DFT results

| Compound | Symmetry | Functional | θ_D from elastic constants [K] |
|---|---|---|---|
| AlB2-type yttrium diboride | - | DFT (PBEsol) | 801.6 |
| WSiC2 | P3m1 | DFT (r2SCAN) | 553.8 |